Computed values

Compound  System  Method  Remark  Segregation energy from its most stable site in bulk CoSi2 (negative if bound) (mean per solute atom) [eV]
H at the asymmetric 61.9° grain boundary (1 -5 5)/(-7 -1 1) (Σ17) in fluorite CoSi2  lowest arrangement found, 3.96 solute atoms per nm²  r2SCAN  not checked against measurements; may depend on the cell's size  -0.67